Calculated properties

Q: What does PBEsol give for a neutral germanium-site vacancy (site 1 of 2) in BaSrRh4Ge4 [C2/m] (calculated in a cell of 30 atoms)?
A: The density of states N(E) averaged over approximately EF ± 0.4 eV is 0.375 states/eV per atom.

Q: What does PBEsol give for a neutral tantalum-site vacancy in TiTaNb2N4 [P3m1] (calculated in a cell of 32 atoms)?
A: The density of states N(E) averaged over approximately EF ± 0.4 eV is 0.373 states/eV per atom.

Task: estimate the LDA result for Sn2S2SeTe [P3m1].
Answer: density of states N(E) averaged over approximately EF ± 0.4 eV 0.267 states/eV per atom

Task: estimate the PBEsol result for ZrTiSi2 [Pmn2_1].
Answer: density of states N(E) averaged over approximately EF ± 0.4 eV 0.365 states/eV per atom

Task: estimate the r2SCAN result for a neutral Ti vacancy in TiNbCo4 [F-43m] (24-atom cell).
Answer: density of states N(E) averaged over approximately EF ± 0.4 eV 1.328 states/eV per atom

Task: estimate the r2SCAN result for AuInSn2 [P4mm].
Answer: density of states N(E) averaged over approximately EF ± 0.4 eV 0.448 states/eV per atom

Q: What does PBE give for niobium at the tantalum position in A15 Ta3Sn (site fraction 1/24) (remark: doubtful)?
A: The density of states N(E) averaged over approximately EF ± 0.4 eV is 0.922 states/eV per atom.

Q: What does PBE give for a neutral cobalt-site vacancy in Ru2CoNiAl4 [R-3m] (calculated in a cell of 32 atoms) (remark: doubtful)?
A: The density of states N(E) averaged over approximately EF ± 0.4 eV is 0.276 states/eV per atom.

Q: What does r2SCAN+D3(BJ) give for PtAu [P4/mmm]?
A: The density of states N(E) averaged over approximately EF ± 0.4 eV is 0.700 states/eV per atom.

Q: What does PBEsol give for GaAl [Pm]?
A: The density of states N(E) averaged over approximately EF ± 0.4 eV is 0.377 states/eV per atom.

Task: estimate the MS2 result for chlorine at the tellurium position (6-fold site) in a sheet of GeIn2Te4 (x_Cl = 25%).
Answer: density of states N(E) averaged over approximately EF ± 0.4 eV 0.388 states/eV per atom

Q: What does PBEsol give for a neutral nitrogen-site vacancy in WC-type NbN (calculated in a cell of 36 atoms)?
A: The density of states N(E) averaged over approximately EF ± 0.4 eV is 0.237 states/eV per atom.

Task: estimate the PBE result for CoAgAs4 [P21/c].
Answer: density of states N(E) averaged over approximately EF ± 0.4 eV 0.463 states/eV per atom

Q: What does revPBE give for Li4MnVCo2P4 [I-42m]?
A: The density of states N(E) averaged over approximately EF ± 0.4 eV is 0.476 states/eV per atom, the degree of spin polarisation around EF is -5.54 % and the highest spin magnetic moment among all atomic sites is 1.847 μB.

Q: What does r2SCAN give for CuIn2O4 [I41/amd]?
A: The density of states N(E) averaged over approximately EF ± 0.4 eV is 0.442 states/eV per atom, the degree of spin polarisation around EF is -96.58 % and the highest spin magnetic moment among all atomic sites is 0.643 μB.

Task: estimate the WC result for Pt2GeSi [Pmc2_1].
Answer: density of states N(E) averaged over approximately EF ± 0.4 eV 0.249 states/eV per atom

Q: What does PBE give for neutral iridium on the ruthenium site in RuIr [P-6m2] (calculated in a cell of 36 atoms)?
A: The density of states N(E) averaged over approximately EF ± 0.4 eV is 0.929 states/eV per atom.

Q: What does LDA give for a neutral vanadium-site vacancy (next to 6 S) in V2S2SeTe [P3m1] (calculated in a cell of 36 atoms)?
A: The density of states N(E) averaged over approximately EF ± 0.4 eV is 0.617 states/eV per atom, the degree of spin polarisation around EF is -14.09 %, the net magnetic moment of the simulation cell (spin only) is 6.975 μB and the highest spin magnetic moment among all atomic sites is 0.786 μB.

Task: estimate the PBE result for scandium at the barium position in Cs2BaHfS4 [P-3m1] (site fraction 1/4).
Answer: density of states N(E) averaged over approximately EF ± 0.4 eV 0.634 states/eV per atom

Task: estimate the optB88-vdW result for L12 NbZn3.
Answer: density of states N(E) averaged over approximately EF ± 0.4 eV 0.360 states/eV per atom

Task: estimate the r2SCAN+D3(BJ)-ATM result for Ta2VSi3C6 [P3m1].
Answer: density of states N(E) averaged over approximately EF ± 0.4 eV 0.354 states/eV per atom

Q: What does optB88-vdW give for bismuth at the rhodium position in RhPtO4 [Cmmm] (site fraction 1/4)?
A: The density of states N(E) averaged over approximately EF ± 0.4 eV is 0.550 states/eV per atom.

Task: estimate the LDA result for a neutral B interstitial in MoAl12 [Im-3] (26-atom cell).
Answer: density of states N(E) averaged over approximately EF ± 0.4 eV 0.293 states/eV per atom

Task: estimate the LDA result for WMoSi4 [Cmmm].
Answer: density of states N(E) averaged over approximately EF ± 0.4 eV 0.119 states/eV per atom